Calculated properties

Compound  Symmetry  Functional  DOS at EF [per eV per atom]
Ca3LaGa2  Pmc21  r²SCAN  0.85
Ca2Pd3ZnGa4  P-4m2  r²SCAN  0.46
Ti4Co2Zn5  P2/m  r²SCAN  0.57
NbRhGa2  P4/mmm  r²SCAN  0.39
Sr2Pd2Bi  Immm  r2SCAN+rVV10  0.43
TiNiP  Pnma  r²SCAN  0.62
BaMgSn6  P4/mmm  r²SCAN  0.55
Sc3RhAu2  P4/mmm  r²SCAN  0.59